Simulation summary

Task: estimate the ωB97X-D3(BJ) result for gaseous InFBr (name: bromofluoroindium).
Answer: Hirshfeld partial charge on indium 0.57 e, Hirshfeld partial charge on fluorine -0.36 e, Hirshfeld partial charge on bromine -0.21 e, Hirshfeld spin density on In 0.68, Hirshfeld spin density on F 0.10 and Hirshfeld spin density on Br 0.21

Q: What does ωB97X-D3(BJ) give for gaseous InMe2 (name: dimethylindium)?
A: The Hirshfeld partial charge on indium is 0.40 e, the Hirshfeld charge on each CH3 ligand is -0.20 e, the Hirshfeld spin density on In is 0.70 and the Hirshfeld spin population on each methyl ligand is 0.15.

Q: What does ωB97X-D3(BJ) give for gaseous In(MeCp)Me⁺ (singlet, cation of: methyl(methylcyclopentadienyl)indium)?
A: The Hirshfeld partial charge on indium is 0.72 e, the net charge on the methylcyclopentadienyl ligand from Hirshfeld population analysis is 0.23 e and the Hirshfeld charge of the methyl ligand is 0.05 e.

Q: What does ωB97X-D3(BJ) give for gaseous InMe2(acac) (name: (acetylacetonato)dimethylindium)?
A: The Hirshfeld partial charge on indium is 0.60 e, the Hirshfeld charge on each CH3 ligand is -0.17 e and the Hirshfeld charge of the acetylacetonate ligand is -0.25 e.

Q: What does ωB97X-D3(BJ) give for gaseous InH3(SMe2)⁺ (doublet, in loosely held pieces, cation of: (dimethyl sulfide)trihydridoindium) (remark: DFT may falsely share the charge between the ion's pieces)?
A: The Hirshfeld partial charge on indium is 0.56 e and the Hirshfeld spin density on In is 0.36.

Task: estimate the ωB97X-D3(BJ) result for gaseous InMe(NEt2) (name: (diethylamido)(methyl)indium).
Answer: Hirshfeld partial charge on indium 0.38 e, Hirshfeld charge of the methyl ligand -0.16 e, sum of Hirshfeld atomic charges over the diethylamido ligand -0.22 e, Hirshfeld spin density on In 0.69, net Hirshfeld spin population (α − β) on Me 0.20 and Hirshfeld spin population ρs(NEt₂) 0.11

Task: estimate the ωB97X-D3(BJ) result for gaseous InMeF(dmp)⁺ (doublet, cation of: (3-dimethylaminopropyl)fluoro(methyl)indium).
Answer: Hirshfeld partial charge on indium 0.70 e, Hirshfeld charge of the methyl ligand -0.02 e, Hirshfeld partial charge on fluorine -0.34 e, Hirshfeld charge on the 3-dimethylaminopropyl ligand 0.65 e, Hirshfeld spin density on In 0.12 and net Hirshfeld spin population (α − β) on Me 0.06

Q: What does ωB97X-D3(BJ) give for gaseous InBr2 (name: indium dibromide)?
A: The Hirshfeld partial charge on indium is 0.45 e, the Hirshfeld net atomic charge on each bromine is -0.22 e, the Hirshfeld spin density on In is 0.63 and the spin population (Hirshfeld) of each bromine atom is 0.18.

Q: What does ωB97X-D3(BJ) give for gaseous InMe(Me-amd)⁻ (singlet, anion of: (N,N'-dimethylacetamidinato)(methyl)indium)?
A: The Hirshfeld partial charge on indium is -0.08 e, the Hirshfeld charge of the methyl ligand is -0.41 e and the Hirshfeld charge on the N,N'-dimethylacetamidinato ligand is -0.51 e.

Task: estimate the ωB97X-D3(BJ) result for gaseous In(NCO)2⁻ (singlet, anion of: bis(isocyanato)indium).
Answer: Hirshfeld partial charge on indium 0.22 e and Hirshfeld charge on each isocyanato ligand -0.61 e

Q: What does ωB97X-D3(BJ) give for gaseous In(acac)⁺ (doublet, cation of: (acetylacetonato)indium)?
A: The Hirshfeld partial charge on indium is 0.60 e, the Hirshfeld charge of the acetylacetonate ligand is 0.40 e, the Hirshfeld spin density on In is 0.01 and the Hirshfeld spin population on the acetylacetonato ligand is 0.99.

Task: estimate the ωB97X-D3(BJ) result for gaseous InMe(AsH3)⁺ (doublet, cation of: (arsine)(methyl)indium).
Answer: Hirshfeld partial charge on indium 0.61 e, Hirshfeld charge of the methyl ligand 0.01 e, Hirshfeld charge on the arsine ligand 0.38 e, Hirshfeld spin density on In 0.60, net Hirshfeld spin population (α − β) on Me 0.31 and Hirshfeld spin population on the arsine ligand 0.09

Q: What does ωB97X-D3(BJ) give for gaseous In(OiPr)3 (name: triisopropoxoindium)?
A: The Hirshfeld partial charge on indium is 0.73 e and the Hirshfeld charge on each isopropoxo ligand is -0.24 e.

Task: estimate the ωB97X-D3(BJ) result for gaseous InBr3(NCMe)⁺ (doublet, cation of: (acetonitrile)tribromoindium).
Answer: Hirshfeld partial charge on indium 0.62 e, minimum Hirshfeld charge on a single Br atom -0.09 e, most positive Hirshfeld charge on a single Br atom 0.06 e, Hirshfeld charge on the acetonitrile ligand 0.36 e, Hirshfeld spin density on In 0.01 and lowest integrated spin density on a single Br atom (Hirshfeld partitioning) 0.00

Task: estimate the ωB97X-D3(BJ) result for gaseous In(NH2)3⁻ (doublet, anion of: triamidoindium).
Answer: Hirshfeld partial charge on indium 0.16 e, Hirshfeld charge per amido ligand -0.39 e, Hirshfeld spin density on In 0.67 and Hirshfeld spin population of each amido (NH₂) group 0.11

Task: estimate the ωB97X-D3(BJ) result for gaseous InMe2(vinyl) (name: dimethyl(vinyl)indium).
Answer: Hirshfeld partial charge on indium 0.59 e, Hirshfeld charge on each CH3 ligand -0.19 e and Hirshfeld charge on the vinyl group -0.20 e

Task: estimate the ωB97X-D3(BJ) result for gaseous InFCl⁺ (singlet, cation of: chlorofluoroindium).
Answer: Hirshfeld partial charge on indium 1.20 e, Hirshfeld partial charge on fluorine -0.22 e and Hirshfeld partial charge on chlorine 0.02 e

Q: What does ωB97X-D3(BJ) give for gaseous InH2(OEt) (name: ethoxodihydridoindium)?
A: The Hirshfeld partial charge on indium is 0.57 e, the algebraically smallest Hirshfeld (stockholder) charge on one hydrogen atom bound solely to the central indium is -0.13 e, the most positive charge from Hirshfeld population analysis for a terminal hydrogen attached to the indium centre is -0.12 e and the Hirshfeld partial charge of the ethoxo group is -0.32 e.

Q: What does ωB97X-D3(BJ) give for gaseous InMe(OMe)⁺ (singlet, cation of: methoxo(methyl)indium)?
A: The Hirshfeld partial charge on indium is 1.03 e, the Hirshfeld charge of the methyl ligand is 0.09 e and the Hirshfeld charge of the OMe group is -0.12 e.

Task: estimate the ωB97X-D3(BJ) result for gaseous In(NH2)3 (name: triamidoindium).
Answer: Hirshfeld partial charge on indium 0.70 e and Hirshfeld charge per amido ligand -0.23 e

Task: estimate the ωB97X-D3(BJ) result for gaseous InMe(iPr)⁻ (singlet, anion of: isopropyl(methyl)indium).
Answer: Hirshfeld partial charge on indium -0.14 e, Hirshfeld charge of the methyl ligand -0.41 e and q_Hirshfeld(iPr) -0.45 e

Task: estimate the ωB97X-D3(BJ) result for gaseous InH2(iPr)⁺ (doublet, cation of: dihydrido(isopropyl)indium).
Answer: Hirshfeld partial charge on indium 0.74 e, Hirshfeld charge per terminal H on the central In atom -0.06 e, q_Hirshfeld(iPr) 0.37 e, Hirshfeld spin density on In 0.17, Hirshfeld spin on each terminal H bound directly to the central In 0.03 and Hirshfeld spin population on the isopropyl ligand 0.77

Task: estimate the ωB97X-D3(BJ) result for gaseous InMe(nBu)⁻ (singlet, anion of: butyl(methyl)indium).
Answer: Hirshfeld partial charge on indium -0.16 e, Hirshfeld charge of the methyl ligand -0.40 e and Hirshfeld charge on the butyl ligand -0.44 e

Task: estimate the ωB97X-D3(BJ) result for gaseous InMe(PH3)⁺ (doublet, cation of: methyl(phosphine)indium).
Answer: Hirshfeld partial charge on indium 0.62 e, Hirshfeld charge of the methyl ligand 0.01 e, total Hirshfeld charge q of the PH3 moiety 0.37 e, Hirshfeld spin density on In 0.60, net Hirshfeld spin population (α − β) on Me 0.31 and Hirshfeld spin on the phosphine ligand 0.09